DFT results

Compound	Space group	System	Functional	Remark	Result
pristine Cu(111)	-	reaction [C5H4N]* + HfCp(NMe2)3 → NMe2* + [C5H4N]Hf(C5H5)(NMe2)2* (HfCp(NMe2)3 = (cyclopentadienyl)tris(dimethylamido)hafnium) at a full inhibitor layer of pyridine (bound by pyridine → C5H4N* + ½ H2; 4.7 per nm²), cell footprint 1.48 nm²	r2SCAN+rVV10	not checked against measurements; from a constrained structure, not a true saddle	ΔETS (vs. separated reactants) 5.23 eV; ETS − EIS, with the adsorbed state as initial state (IS) 5.88 eV
tetragonal Al3Zr	I4/mmm	V_Al-V_Zr divacancy, Al3Zr-type structure	r2SCAN meta-GGA	not checked against measurements; a lower path may exist	activation volume of migration along the c axis 2.2 Å³; attempt frequency ν* along the c axis (Vineyard) 270 THz; unstable-mode frequency (magnitude) at the saddle point for diffusion along [001] 2.3 THz
beta-Ga2O3	-	O vacancy, +2 charged defect at the 3-coordinated O site linking two Ga-centered octahedra	r2SCAN + T-matrix	not checked against measurements; the defect's scattering is probably a little low; a weak resonance can come from the cell's size; a lower structure may have been missed; this charge state may not be the stable one	phonon-scattering resonance frequency f_res 2.0 THz
lone rhenium atom on a free-standing one-layer 1T-HfS2 membrane with two S vacancies, one in each face and as near each other as possible	-	where the adatom comes to rest	r2SCAN+rVV10	the spin state depends on the k-mesh	local magnetic moment on the Re atom from Hirshfeld partitioning 1.05 Bohr magnetons; total spin magnetic moment 1 Bohr magnetons
pristine Mo(110)	-	reaction MoOCl4 → MoOCl3* + Cl* at a full inhibitor layer of 3-hexyne (bound by hexyne → C6H9* + ½ H2; 3.3 per nm²), A = 1.54 nm², P = 10 Pa	transition-state theory on rev-vdW-DF2//r2SCAN+rVV10	not checked against measurements; the adsorbed precursor is ionized, so this holds only at about one per cell; with estimated vibrations	lg(rf / s⁻¹) per site, reverse reaction excluded, T = 400 °C 4.1
rutile SnO2	P42/mnm	B_Sn, charge state -1, B relaxed off-center, resembling an interstitial–vacancy pair	HSE06 hybrid DFT	-	smallest eigenvalue of the on-site force-constant matrix of B 13.8 eV/Å²; on-site force constant of B along the intermediate principal axis 40.8 eV/Å²; B self-force constant along the stiffest principal axis 41.1 eV/Å²
two H trapped at one O vacancy in amorphous In–Ga–Zn–O with an In:Ga:Zn cation ratio of 3:2:1	-	mean value over the sites	HSE06 hybrid DFT	a learned potential made the glass; not checked against measurements	reaction energy (eV/H) for vacancy filling from gaseous H2, empty q = 0, filled q = 0, Fermi level pinned at the CBM, negative = favorable 0.14 eV; reaction energy (eV/H) for vacancy filling from gaseous H2, empty q = +2, filled q = 0, Fermi level pinned at the CBM, negative = favorable 0.21 eV
amorphous oxide with a metal composition of In:Ga:Zn = 1:3:2	-	Ga atom (bonded to 4 O at 1.80 to 1.87 Å), defect-free, melt-quenched sample 4	LAK on r2SCAN geometries	such values missed their lab check; a learned potential made the glass	C_Q (e²qQ/h) of ⁷¹Ga -10.8 MHz
splitting of GeF3-OSiH3 (model cluster for the oxide of SiGe) at its Ge–O bond by HF together with H3O⁺ in aqueous medium	-	associative reaction path, 1 M etchant as a preformed complex, 3 added explicit waters	ωB97M-V/C-PCM//B3LYP-D4	this method missed its lab check	Gibbs energy change ΔG for forming the prereaction complex from the separated reactants at 25 °C 54.8 kJ mol⁻¹; G_rel of the 1st intermediate (adduct, T = 25 °C, referenced to separated reactants) 23.5 kJ mol⁻¹; ΔG‡ of TS2 (Ge–O bond making with H transfer, 25 °C) measured from the separated reactants 23.0 kJ mol⁻¹; relative Gibbs energy of the adduct INT2 (25 °C, separated reactants as zero) 1.9 kJ mol⁻¹; relative free energy ΔG of the adduct INT3 at 25 °C with the separated reactants as reference -6.5 kJ mol⁻¹; Gibbs free energy of the product complex relative to the separated reactants at 25 °C 12.8 kJ mol⁻¹
fluorosilicate glass (SiOF) with 7% F (modelled as Si36F8O68)	-	one N2 molecule, at one cell's bottleneck, in a ring of 11 Si and 11 O atoms, centred 2.09 Å from the nearest atom of the undisturbed glass, closest contact N to O 2.66 Å	PBE0-D3(BJ) on r2SCAN+rVV10 geometries	not checked against measurements; the glass is a bond-switching model	permeation barrier (highest point on the lowest-barrier path through the glass, relative to the free gas) 0.62 eV; Ea for diffusion (highest transition state on the easiest route through the glass vs. the most stable site) 0.86 eV
SiH3SiH2SiH2 on the Si-terminated (021) facet of TiSi2 in the C49 structure (axis convention a < c < b)	-	-	RPBE//rev-vdW-DF2	the same calculation in rev-vdW-DF2 missed its lab check	ΔEf [SiH4(g)/H2(g) reference] 0.03 eV
gaseous HfCp2Me	-	name: bis(cyclopentadienyl)(methyl)hafnium	binary-encounter-Bethe (BEB) theory on Hartree-Fock orbitals with an ωB97M-V threshold	not checked against measurements; Hartree-Fock's electronic state may differ from DFT's	8 eV total electron ionisation (EI) cross-section 0.694 Å²; 10 eV total electron ionisation (EI) cross-section 1.73 Å²; 12 eV total electron ionisation (EI) cross-section 3.77 Å²; 15 eV total electron ionisation (EI) cross-section 6.73 Å²; 20 eV total electron ionisation (EI) cross-section 12.8 Å²; 30 eV total electron ionisation (EI) cross-section 21.5 Å²
ionizing electron–LaBr2(NH2) collision in the gas phase that yields the LaBr2 cation, a neutral NH2 fragment and 2 free electrons	-	-	PBE0-D3(BJ)//ωB97X-D3(BJ)	not checked against measurements	0 K thermochemical threshold energy 10.07 eV
hydroxylated alpha-Al2O3 (0001) surface with 15.3 bridging OH groups per square nanometre	-	reaction O-SiMe3* + NH3 → O-H* + SiMe3(NH2) (inhibitor's displacement; following O-H* + SiMe3(NMe2) → O-SiMe3* + HNMe2; the grafted Si is bonded to one O of the surface), cell cross-section 1.37 nm² parallel to the surface	ωB97M-V//r2SCAN+rVV10	not checked against measurements	surface reaction barrier from the adsorbed reactant, E_act 2.36 eV; relative energy of the transition state (zero = separated reactants) 1.88 eV; Ea,rev (from adsorbed products) 1.92 eV
ZrF4 (β polymorph), (100) surface	-	ligand transfer F* + SiCl2(CH3)2 → Cl* + SiFCl(CH3)2, which hands Cl to a top Zr atom (originally bonded to 6 F), simulation cell with a 1.54 nm² cross-section parallel to the surface	r2SCAN+rVV10	this method missed its lab check on barriers	forward activation barrier starting from the adsorbed reactant 1.05 eV; apparent activation barrier relative to the separated reactants 0.16 eV; reverse activation barrier relative to the adsorbed products 1.06 eV; overall barrier height with desorption, max(Ej − Ei) for state j after state i 1.05 eV
rhombohedral ZnInGaO4	R3m	vanadium replacing In, chemical potentials referenced to the elemental phases	HSE06 hybrid DFT	a hybrid suits this metal reservoir poorly; not checked against measurements	formation energy with the Fermi level at midgap -2.92 eV; q minimizing the formation energy E_f(q) at EF = Eg/2 above the VBM 1 e; formation energy E_f of the defect with charge +2 for a Fermi level at the top of the valence band -5.43 eV; formation energy E_f of the defect with charge +1 for a Fermi level at the top of the valence band -4.43 eV; formation energy E_f of the defect with charge 0 for a Fermi level at the top of the valence band -2.51 eV